Crystal, System, Functional, Remark, Result
a-HfO2 (6.7 OH/nm²), "reaction C2H5* + H2O → C2H6O + H* at a full inhibitor layer of iodoethane (bound by EtI → C2H5* + I*; 1.7 per nm²), 1.19 nm² cell, gas at 10 Pa", transition-state theory on ωB97M-V//r²SCAN+rVV10, r2SCAN+rVV10 missed its lab check on layers' densities and losses; one patch of a glass that a learned potential made; other bonds change too, Arrhenius activation energy for product desorption into the gas phase at 250 °C 0.98 eV; log10 k_des (k_des in s⁻¹) for the gaseous product at 250 °C 8.0
bare TiN(100), "TiI4 adsorbed on a full inhibitor layer of aniline (bound by aniline → C6H6N* + ½ H2; 4.5 per nm²), 1.78 nm² cell", rev-vdW-DF2//r²SCAN+rVV10, not checked against measurements, "adsorption energy for molecular (undissociated) adsorption, negative if favourable -0.45 eV"
α-cristobalite SiO2(101) slab terminated with OCH3 at 4.9 groups/nm², "reaction OMe* + MoOCl4 → MoOCl4(OMe)* (bound by one of its O in the place of that OMe), 1.63 nm² cell, gas at 10 Pa", transition-state theory on optB88-vdW//r²SCAN+rVV10, r2SCAN+rVV10 missed its lab check on sticking probabilities; an unconfirmed saddle; with estimated vibrations, "Arrhenius activation energy Ea with the adsorbed state as initial state, T = 250 °C 1.22 eV; log10 of the first-order rate constant for reaction of the adsorbed species, in s⁻¹, at 250 °C 0.1; log10 of the reverse rate constant in s⁻¹ at 250 °C 2.5; log10 of the forward rate per site in s⁻¹ at 250 °C, ignoring the reverse reaction -6.7"
bare Ru(0001), "inhibitor layer of pinacolborane (bound by HBpin → BC6H12O2* + ½ H2), 1.57 nm² cell", rev-vdW-DF2//r²SCAN+rVV10, r2SCAN+rVV10 missed its lab check on layers' densities and losses, maximum coverage before sites run out or added molecules gain over 1.3 eV less than the first 2.5 molecules per nm²
clean Cu(100), "reaction [C6H5N]H* + Hf(NMe2)4 → [C6H5N]Hf(NMe2)3* + HNMe2 (Hf(NMe2)4 = tetrakis(dimethylamido)hafnium) at a full inhibitor layer of aniline (bound by aniline → C6H6N* + ½ H2; 3.9 per nm²), less one molecule per cell,, 1.01 nm² cell", r²SCAN+rVV10, -, shorter of the two reacting H-N distances at the TS 1.25 Å; reacting H-N distance at the transition state (longer of two) 1.38 Å; shorter of the two reacting Hf-N distances at the TS 2.27 Å; reacting Hf-N distance at the transition state (longer of two) 2.27 Å
clean W(110), "reaction SiMe2(tBu)(NMe2) → SiMe2(tBu)* + NMe2* (SiMe2(tBu)(NMe2) = (tert-butyl)(dimethylamino)dimethylsilane), 1.13 nm² cell, gas at 10 Pa", transition-state theory on optB88-vdW//r²SCAN+rVV10, r2SCAN+rVV10 missed its lab check on sticking probabilities; with estimated vibrations, "log10 of the first-order rate constant for reaction of the adsorbed species, in s⁻¹, at 250 °C 2.7"
"clean c-TaN(100), distorted", "reaction Ta(NMe2)5 → Ta(NMe2)4* + NMe2* (Ta(NMe2)5 = pentakis(dimethylamido)tantalum), 1.54 nm² cell", optB88-vdW//r²SCAN+rVV10, r2SCAN+rVV10 missed its lab check on barriers; a higher saddle may lie on the way; a structure isn't fully relaxed; its electronic state is in doubt; the adsorbed molecule has a nearly broken bond; the ideal slab's distortion is peculiar to this cell; the saddle covers only part of the step; the saddle may be that of another motion, activation energy from the adsorbed state 0.13 eV